Task: estimate the r2SCAN meta-GGA result for LiMgPd2 (111) in Fm-3m.
Answer: γ_surf 1.4 J/m²

Task: estimate the RPBE result for Fe9Co7 in Pm-3m (remark: on (110)).
Answer: EDL capacitance calculated with the RPBE functional 22.4 μF/cm² and potential of zero charge (RPBE) -0.16 V